Calculated properties

At the r²SCAN level, Hg replacing In in Sc2InN3 in P2/m (site fraction 1/4) shows a ΔE_sub of 3.45 eV.

At the HSEsol level, Sr replacing Ca (20-fold site) in Ca3Pd2Au7 in C2/m (site fraction 1/9) shows a density of states within about 0.4 eV of the Fermi energy of 0.298 states/eV per atom.

According to r²SCAN, ordered Ge0.4Si0.6 in I-4m2 has a unit cell dimension a of 3.909 Å and a unit-cell parameter c of 27.64 Å.

According to HSE, the (100) facet of BaMgPF in P4/nmm (8.6 Å thick) has an average nearest-neighbour interatomic distance of 2.523 Å, a slab thickness between the outermost nuclei of 6.469 Å and a shortest interatomic distance of 2.444 Å.

At the r²SCAN level, Ta substituting for W in WMoNi2 in P4/mmm (1 in 8) shows a density of states within about 0.4 eV of the Fermi energy of 0.892 states/eV per atom.

At the HSE level, Cr2Hf2C3 in C2/m shows a density of states within about 0.2 eV of the Fermi energy of 0.430 states/eV per atom.

At the r²SCAN+rVV10 level, a neutral Cr vacancy in TiCrN in P4/nmm (24 atoms per supercell, pure elements as reference) (remark: doubtful) shows a formation energy of 1.50 eV.

According to r²SCAN0, Cr substituting for Ru in BaLaNiRuO6 in I-4 (1 in 4) has a calculated electronic gap between occupied and empty levels of 2.813 eV, a total magnetic moment per cell of 18 Bohr magnetons and a maximum site-projected spin moment of 1.908 Bohr magnetons.